Calculated properties

[r²SCAN] rhombohedral Ni5Nb3O12 (nickel niobium oxide) (R3), neutral oxygen vacancy: ΔM_tot per vacancy = -0.09 Bohr magnetons
[HSE06+D3] rhombohedral GeLuSe3 (R-3), neutral selenium vacancy: ΔM_tot per vacancy = 0.00 Bohr magnetons
[r²SCAN] RbGaH3 (P-62m), neutral Ga vacancy: ΔM_tot per vacancy = 1 Bohr magnetons
[r2SCAN+rVV10] monoclinic Na4CuAgAs2 (sodium copper silver arsenide) (C2/m), neutral silver vacancy: ΔM_tot per vacancy = 0.87 Bohr magnetons
[r2SCAN+U] CsTiCl3 (C2/m), neutral Ti vacancy: ΔM_tot per vacancy = 0.00 Bohr magnetons
[r²SCAN] MgZnSeS (P3m1), neutral Zn vacancy: ΔM_tot per vacancy = 1.94 Bohr magnetons
[r²SCAN] Cd7(BO3)4 (P21/c), neutral Cd vacancy: ΔM_tot per vacancy = 0.00 Bohr magnetons
[r2SCAN+rVV10] tetragonal AsCu3Te4 (I-42m), neutral copper vacancy: ΔM_tot per vacancy = 0.00 Bohr magnetons
[r²SCAN] orthorhombic TaNiPt intermetallic (Pmmn), neutral nickel vacancy: ΔM_tot per vacancy = 0.00 Bohr magnetons
[r²SCAN] triclinic La4CuAu2As8 (lanthanum copper gold arsenide) (P1), neutral copper vacancy: ΔM_tot per vacancy = 0.00 Bohr magnetons
[HSE] rhombohedral ordered Hg0.5Cd1.5Ta2O7 (R-3m), neutral oxygen vacancy: ΔM_tot per vacancy = 0.00 Bohr magnetons
[r2SCAN+rVV10] orthorhombic Na2AgSb (sodium silver antimonide) (Cmcm), neutral silver vacancy: ΔM_tot per vacancy = 0.97 Bohr magnetons
[r²SCAN] Lu2ZnSe4 (P63mc), neutral Se vacancy: ΔM_tot per vacancy = 0.00 Bohr magnetons
[r²SCAN] orthorhombic GaSn2Br5 (gallium tin bromide) (Cmcm), neutral tin vacancy: ΔM_tot per vacancy = 0.00 Bohr magnetons
[r²SCAN] ZnGaBr3 (P21/c), neutral Ga vacancy: ΔM_tot per vacancy = 1 Bohr magnetons
[r2SCAN+rVV10] monoclinic AgCd3InSe4Te (Cm), neutral silver vacancy: ΔM_tot per vacancy = 0.00 Bohr magnetons
[r2SCAN+rVV10] MgHgTe2 (P3m1), neutral Hg vacancy: ΔM_tot per vacancy = 0.00 Bohr magnetons
[r²SCAN] orthorhombic K2PdS (potassium palladium sulfide) (Cmcm), neutral sulfur vacancy: ΔM_tot per vacancy = 0.00 Bohr magnetons
[r²SCAN] Yb2ScTaO6 (P21/c), neutral O vacancy: ΔM_tot per vacancy = 0.00 Bohr magnetons
[r²SCAN] Co8Mn7CrS16 (P2), neutral S vacancy: ΔM_tot per vacancy = 2 Bohr magnetons
[r2SCAN+rVV10] tetragonal La5Ag2Sb (lanthanum silver antimonide) (I4/mcm), neutral antimony vacancy: ΔM_tot per vacancy = -3.11 Bohr magnetons
[r²SCAN] rhombohedral Er2ZnSe4 (erbium zinc selenide) (R-3m), neutral selenium vacancy (remark: 4f moments left out): ΔM_tot per vacancy = 0.00 Bohr magnetons
[r²SCAN] tetragonal Ba2AgWO6 (barium silver tungsten oxide) (I4/m), neutral oxygen vacancy: ΔM_tot per vacancy = -0.43 Bohr magnetons
[r²SCAN] tetragonal Bi2HgO2S2 (P-4m2), neutral bismuth vacancy: ΔM_tot per vacancy = 0.00 Bohr magnetons